DFT results

crystal & symmetry & system & functional & remark & result \\
\hline
gaseous BMeI & - & name: iodo(methyl)boron & B2GP-PLYP-D3(BJ)//ωB97X-D3(BJ) & - & adiabatic ionisation potential (AIP) 6.45 eV \\
supported Ti_4 cluster on 1L HfS$_2$ (1T polytype) & - & lowest-energy geometry found, no chemical reaction with the support & HSE06+D3(BJ)//r2SCAN+rVV10 & the same calculation in r2SCAN+rVV10 missed its lab check & E$_b$/n relative to isolated adatoms (positive = attractive) -0.26 eV; E$_{bind}$ per atom, free-atom reference (positive = stable) 3.74 eV; fragmentation energy into adsorbed clusters of 2 and 2 atoms -0.65 eV \\
a-Si$_3$N$_4$ with 4.3 NH$_2$/nm² and 4.3 NH/nm² & - & reaction N-H* + Ru(acac)3 → N-Ru(acac)2* + Hacac (Ru(acac)3 = tris(acetylacetonato)ruthenium), lateral cell area: 2.33 nm² & r2SCAN+rVV10 & this method missed its lab check on barriers; its edge-sharing tetrahedra may be unusually reactive; one patch of a glass that a learned potential made; the slab has a lower form & activation barrier from the adsorbed state 1.64 eV; transition-state level, with the zero of energy at the separated reactants 0.45 eV \\
reaction FeOBr$_2$(g) + e⁻ → FeBr$_2$⁺(g) + O(g) + 2e⁻ & - & - & CCSD(T)//ωB97X-D3(BJ) & not checked against measurements; some of this molecule's thresholds have a large triples correction & thermochemical threshold at 0 K 12.24 eV \\
Si$_{42}$C$_{10}$O$_{64}$ model of amorphous silicon oxycarbide containing 9 at.% carbon and no hydrogen & - & reaction Si-C + NH3 → Si-NH2 + H-C of one molecule with one Si-C bond, mean value for 3 representative bonds & PBE0-D3(BJ) on r2SCAN+rVV10 geometries & the same calculation in r2SCAN+rVV10 missed its lab check on reaction energies; the glass is a bond-switching model & overall reaction energy from the free gas molecule and guest-free glass to the product (negative if downhill) 0.93 eV \\
Cl_Ti in TiSi$_2$(131) (C54 phase, Si/Ti termination, site depth 2.8 Å) & - & lattice parameters a < b < c, Cl moves off the lattice site on relaxation & r2SCAN+rVV10 on rescaled rev-vdW-DF2 geometries & the same calculation in rev-vdW-DF2 missed its lab check on pure metals; metastable, as a structure with a displaced host atom lies over 1 eV lower; reference state: a host atom moved far off its site; reference state: metastable, as a structure with a displaced host atom lies lower & seg. energy (ref. like site at depth 4.6 Å, negative favors this site) -0.12 eV \\
Li interstitial in a-TiO$_2$ & - & q = +1, midgap Fermi level, mean over the most stable site in each supercell & DD-PBE0 on r2SCAN geometries & not checked against measurements; a learned potential made the glass & E$_{sol}$ (ref. free Li atom) -5.27 eV \\
4H-carborundum & - & As on the Si site next to the O interstitial, 4H polytype, charge +1, on the Si site with 4 C at 1.88 to 1.89 Å and the C site with 4 Si at 1.88 to 1.90 Å, atom: As with 4 C at 1.89 to 1.93 Å, part of the defect & PBEsol ΔSCF on r2SCAN geometries & such values missed their lab check & ΔE$_B$(As 3d) relative to As_Si (q = +1) -0.14 eV \\
aqueous cleavage of the Si-Si bond of SiH(OSiH3)(SiH3)-SiH3 (a cluster model of silicon's native oxide) by F⁻ & - & explicit solvation by 3 further H2O, 1 mol dm⁻³ etchant, associative mechanism as an alternative to the lowest route found & DLPNO-CCSD(T)/CBS//B3LYP-D4 plus ωB97M-V/SMD solvation & this method missed its lab check; rough, as a constrained structure stands in for a saddle & ΔG‡(25 °C, largest rise from reactants or any earlier minimum) 83.3 kJ mol⁻¹ \\
rock-salt ZnO doped with 4.17 at.% Mg (cation basis) & - & fully relaxed Zn$_{46}$Mg$_2$O$_{48}$ supercell, one special quasi-random structure & r2SCAN+rVV10 & this method missed its lab check & ΔE vs. wurtzite (B4) 134.9 meV per formula unit \\
reaction Ru(dmbd)* → Ru(CH3C(CH2)C(CH2)CH2)* + H* on Ru(10-15) & - & dmbd: 2,3-dimethylbutadiene & optB88-vdW//rev-vdW-DF2 & this method puts whole depositions too far uphill & reaction energy relative to isolated adsorbed species, without coadsorbate interactions -0.56 eV \\
bixbyite diindium trioxide & - & O self-interstitial, q = -2 & r2SCAN & such values missed their lab check & initial-state O 1s core-level binding energy shift relative to the pristine crystal for an atom 0.0 Å from the defect center -2.24 eV; oxygen 1s initial-state chemical shift in binding energy, referenced to the perfect lattice and averaged over the 3 atoms in the lower-valued of 2 distinct sets lying 2.6 Å from the centre of the defect -1.30 eV; initial-state ΔE$_B$(O 1s) w.r.t. perfect crystal (avg. of 3 atoms at r = 2.6 Å from defect center, higher-valued of 2 site types at this r) -1.04 eV; initial-state chemical shift of the O 1s binding energy with respect to the defect-free host, averaged over 3 atoms located 3.5 Å from the center of the defect -0.66 eV; initial-state O 1s core-level binding energy shift relative to the pristine crystal for an atom 3.9 Å from the defect center -0.69 eV \\
layer of atomic H on the Al-terminated Al3Ta(110) surface & - & 10.0 × 10¹⁴ H atoms/cm² & RPBE on rescaled rev-vdW-DF2 geometries & the same calculation in rev-vdW-DF2 missed its lab check on pure metals & mean adsorption energy per H atom (H taken from gaseous ½ H2, negative if exothermic) -0.01 eV \\
gas-phase DEA channel TeH(CH=CH2) + e⁻ → TeH⁻ + C$_2$H$_3$ & - & - & ωB97M-V//ωB97X-D3(BJ) & not checked against measurements & thermochemical threshold at 0 K 0.58 eV \\
PH$_3$ adsorbed on Ir(111)-(2×2)-O with 0.25 ML O in fcc hollows & - & molecular adsorption, coverage 0.98 nm⁻² & RPBE & not checked against measurements; at best metastable, as a reacted form is lower in r2SCAN+rVV10 & adsorption energy E$_{ads}$ (negative = exothermic) -1.37 eV \\
I2 adsorbed on the (111) facet of NiSi$_2$ with Si as the terminating layer & - & - & rev-vdW-DF2 & - & ΔZPE_ads 0.01 eV; net Bader charge of the adsorbate -0.28 e; ΔWF on adsorption, 1.15 nm² per adsorbate 0.81 eV; highest harmonic vibrational frequency of the adsorbate 129 cm^-1 \\
aqueous-phase Ge–H bond breaking by the OH⁻ ion in Ge(GeH$_3$)$_2$F-H (a molecular model of germanium) & - & extra explicit waters: 3, etchant: 1 M, mechanism: associative & ωB97M-V/SMD//B3LYP-D4 & this method missed its lab check; rough, as its top isn't a saddle; ωB97M-V's barriers for Ge and SiGe are far above those from measured etch rates & gas-phase electronic contribution to the activation free energy at 25 °C 110.2 kJ mol⁻¹; continuum solvation term of the activation Gibbs energy ΔG‡ at 25 °C -0.6 kJ mol⁻¹; ΔZPE term of the free-energy barrier ΔG‡ at 25 °C -12.6 kJ mol⁻¹; thermal enthalpy contribution to the Gibbs free energy of activation at 25 °C -2.1 kJ mol⁻¹; −TΔS contribution to ΔG‡ at 25 °C 3.4 kJ mol⁻¹ \\
wurtzite gallium mononitride & - & Fe on the Ga site next to a vacant Ga site, charge -2, spin 3, about C1 symmetry, nucleus: Ga with 4 N at 1.92 to 1.96 Å, 4.5 Å from the atom with the most spin & r2SCAN on HSE06 geometries & - & ⁶⁹Ga nuclear quadrupole coupling eQV_zz/h 13.3 MHz; net unpaired spin inside the atomic Voronoi polyhedron -0.006 electrons \\
gas-phase dissociation Ti(SMe)4⁻ → Ti(SMe)3 + SMe⁻ & - & - & ωB97M-V//ωB97X-D3(BJ) & not checked against measurements & fragmentation energy at 0 K 3.23 eV \\
bare monoclinic HfO2(-111) & - & ordered monolayer of the thiol C10H5F17S (R-SH → RS* + H*, R = 1H,1H,2H,2H-perfluorodecyl, H* on a surface anion), 2.29 molecules per nm², 1 per cell & BEEF-vdW on rev-vdW-DF2 geometries & not checked against measurements & ΔE$_{rxn}$ per molecule (vs uncoated surface + gas, negative if favourable) -1.82 eV \\
Se-site S in free-standing 2H-MoSe$_2$ single layer & - & - & HSE06 & - & equilibrium charge state at midgap 0.00 e; exclusively stable charge state 0.00 e \\
fluorinated m-HfO$_2$($\bar{1}$11), F areal density 18.3 × 10¹⁴ cm⁻² & - & reaction HfH2* + 2 F* → Hf vacancy + HfH2F2(g) at a top Hf atom (originally bonded to already come out onto the surface, 6.3 Å from its site, and has 6 F), reconstructed surface, 1.31 nm² cell & RPBE//r2SCAN+rVV10 & not checked against measurements; the surface has many rebuilt forms, and lower ones may exist; the surface is metastable, as it has a lower form & E$_{des}$ of the etch product 0.84 eV \\
amorphous SiBCN with 8% H (modelled as Si28B24N54C8H10) & - & reaction B-N + H2O → B-OH + H-N of one molecule with one B-N bond, at one 1.49 Å bond picked as typical, with the attacked B bonded to 2 N and 1 C, and the leaving N to 1 B and 2 Si at angles of 104° and 129° to the bond & r2SCAN+rVV10 & barely checked against measurements; the glass is a bond-switching model; this glass's gap and easiest reactions may be those of defects; probably about 0.2 eV too low, to judge by coupled cluster on molecules & barrier height ΔE‡ relative to the infinitely separated molecule and glass 0.95 eV; energy barrier relative to the most stable pre-reaction complex at the bond 1.68 eV \\
wurtzite aluminium nitride & P6$_3$mc & S on the N site, charge state +1, free-carrier scattering neglected, defect concentration 1 × 10²⁰ cm⁻³ & r2SCAN + T-matrix and Boltzmann transport & this method missed its lab check on dopants that give free carriers; the defect's scattering is probably a little low & average rate of phonon scattering by defects at 2 THz from bond-stiffness changes alone 0.12 ns⁻¹; average rate of phonon scattering by defects at 3 THz from bond-stiffness changes alone 0.78 ns⁻¹; average rate of phonon scattering by defects at 4 THz from bond-stiffness changes alone 3.5 ns⁻¹; average rate of phonon scattering by defects at 6 THz from bond-stiffness changes alone 89 ns⁻¹; average rate of phonon scattering by defects at 8 THz from bond-stiffness changes alone 89 ns⁻¹; average rate of phonon scattering by defects at 12 THz from bond-stiffness changes alone 61 ns⁻¹ \\
isolated neutral Si–Au atom pair & - & lowest-energy state found, classical scattering from the repulsive branch, as a function of c.m. collision energy & scalar-relativistic MP2 & not checked against measurements & transport cross section at 100 eV 4.00 Å²; transport cross section at 300 eV 2.53 Å²; transport cross section at 1000 eV 1.33 Å² \\
SiOCH, modeled as methylated amorphous SiO$_2$ with 2.8 Si-CH$_3$ and 1.4 OH per nm² & - & reaction Ru(chd)(CO)3 → Ru(chd)(CO)2* + CO (Ru(chd)(CO)3 = tricarbonyl(1,3-cyclohexadiene)ruthenium) at a full inhibitor layer of bis(dimethylamino)dimethylsilane (bound by SiMe2(NMe2)2 + H* → SiC4H12N* + C2H7N; 0.7 per nm²), cell footprint 1.45 nm², gas pressure set to 10 Pa & transition-state theory on optB88-vdW//r2SCAN+rVV10 & not checked against measurements; a spectator ligand has slipped on or left its metal; from a constrained structure, not a true saddle; one patch of a glass that a learned potential made; the constraint may raise the top; the slab may have a lower form; the true top may be higher; with estimated vibrations & log₁₀ of the net reaction rate per surface site (s⁻¹) at 150 °C, side reactions ignored -19.1; log₁₀ of the net reaction rate per surface site (s⁻¹) at 250 °C, side reactions ignored -15.7; log₁₀ of the net reaction rate per surface site (s⁻¹) at 350 °C, side reactions ignored -13.4 \\
bulk solid phase of LiF & Fm-3m & etch reaction LiF(s) + 2 NH3(g) → LiF(NH3)2(g) & ωB97M-V//r2SCAN+rVV10 & only r2SCAN+rVV10 has a lab check's verdict & overall reaction energy per atom removed 1.33 eV \\
NiCp2 adsorbed on Si(100)-(2×1), with one H on each dimer atom & - & coverage 0.85 per nm², intact & r2SCAN+rVV10 & at best metastable, as a reacted form is lower in r2SCAN+rVV10 & distortion energy of the surface on adsorption 0.00 eV; ΔE$_{def}$ of the adsorbate 0.00 eV; adsorbate-slab interaction energy, excluding deformation energies -0.48 eV; nonlocal vdW term of the adsorption energy -0.39 eV \\
amorphous mixed oxide of indium, gallium and zinc in the atomic proportions 1:3:2 & - & Zn atom (bonded to 4 O at 1.94 to 2.05 Å), melt-quench model no. 3, without defects & r2SCAN & such values missed their lab check; a learned potential made the glass & ⁶⁷Zn NMR quadrupolar coupling parameter C_Q 13.8 MHz; EFG asymmetry parameter η 0.15 \\
step [BF$_3$(OH)]⁻ + H$_2$O → [BF$_2$(OH)$_2$]⁻ + HF in aqueous medium & - & undissociated species, c = 1 mol/L, pure H2O as implicit solvent only & r2SCAN-D4/SMD//B3LYP-D4 & ωB97M-V favors borates' fluorination far too much, to judge by measurements; the continuum hydrates HF too weakly & Δ$_r$G(25 °C) 53.7 kJ mol⁻¹ \\
cubic diamond (carbon) & - & Sn on a lattice site, zero net charge & HSE06 (partly with r2SCAN force constants) + T-matrix & not checked against measurements; from a small supercell, whose images affect the defect strongly & resonance frequency for phonon scattering 6.5 THz \\
wurtzite ZnO with Be on 8.33% of the cation sites & - & (0001) film at 0% biaxial strain, one quasi-random Zn44Be4O48 cell & r2SCAN & not checked against measurements & lattice constant a 3.188 Å; c lattice parameter 5.137 Å \\